Q: What does hybrid DFT (HSE06) give for Co3CuSb12 in R-3?
A: The calculated electronic band gap is 0.00 eV.

Task: estimate the hybrid DFT (HSE06) result for FrCr(SeO4)2 in R-3.
Answer: calculated electronic band gap 4.79 eV